Compound  Symmetry  Theory  Reflectivity (450 nm) [%]  Reflectivity (550 nm) [%]  Reflectivity (633 nm) [%]  Reflectivity (650 nm) [%]
Sn4BiSb  Pmmm  r²SCAN+rVV10  86  83  79  80
Sc4PtGa3  Pmm2  DFT-r2SCAN  42  49  57  58
YMg$_4$Zn  Pmma  DFT-r2SCAN  72  69  71  70
NiCo$_3$Te$_8$  R$\bar{3}$m  r²SCAN+rVV10  41  48  48  47
Pd$_5$Zn$_3$  Cmmm  DFT-r2SCAN  55  60  64  63
Hf$_2$ZrAlN  Cmcm  DFT-r2SCAN  46  48  48  48
AgNi5Te8  F-43m  DFT-r2SCAN  48  52  56  57
YSc$_2$ZrN$_4$  P2/m  DFT-r2SCAN  23  12  3  2
BaCuMg$_2$Se$_4$  Cmcm  DFT-r2SCAN  17  12  14  14
CaCu$_6$In$_6$  Immm  DFT-r2SCAN  66  68  68  67
Ca$_2$Au$_3$InGe$_4$  P$\bar{4}$m2  DFT-r2SCAN  51  50  51  51
Ni8GaGe2  C2/m  DFT-r2SCAN  47  54  60  61